DFT results

## tantalum niobium tin telluride TaNbSnTe<sub>6</sub> (Cm, monoclinic)
optB86b-vdW results
remark: doubtful: it includes the strain energy of another functional's geometry
formation energy referenced to the C2/m phases of Ta<sub>2</sub>SnTe<sub>6</sub> and Nb<sub>2</sub>SnTe<sub>6</sub>: -0.434 meV/atom